When Y4CNS2 [P2/m, No. 10] is calculated with HISS, the calculated energy band gap is 0.00 eV.
We ran HSE on lanthanum lutetium sulfide (LaLuS3) [Pnma, No. 62] and found that its calculated energy band gap is 3.39 eV.
We ran MS1 on cesium sodium copper oxide (CsNa2CuO2) [Fmmm, No. 69] and found that its calculated energy band gap is 2.43 eV.
We ran HSE06+D3(BJ) on platinum palladium selenide (PtPd3Se8) [C2/m, No. 12] and found that its calculated energy band gap is 0.00 eV.
When the (001) surface of TaSn [P213] (8.1 Å film) is calculated with optB88-vdW, the calculated energy band gap is 0.00 eV.
When the (010) surface of barium palladium oxide (BaPdO3) [C2/m, No. 12] (5.6 Å thick) is calculated with r2SCAN+D3(BJ), the calculated energy band gap is 1.67 eV.
When the (111) surface of RuRh3 [Pm-3m] (8.7 Å film) is calculated with HSE, the calculated energy band gap is 0.00 eV.
We ran HISS on the (100) surface of ZnIn2GeN4 [I-42m] (7.1 Å film) and found that its calculated energy band gap is 0.62 eV.